At the r2SCAN+rVV10 level, a GaAs(110) slab with 2.2 HBr per nm² adsorbed on its originally bare surface (cell area 1.35 nm²) (remark: from a provisional projection) shows a ⟨ICOHP⟩ of intact As–Ga back bonds, before modification, surface As sites taking up 1 added H of -5.25 eV and a final-state average ICOHP of the unbroken back bonds to Ga of surface As atoms having 1 added H neighbours of -4.92 eV.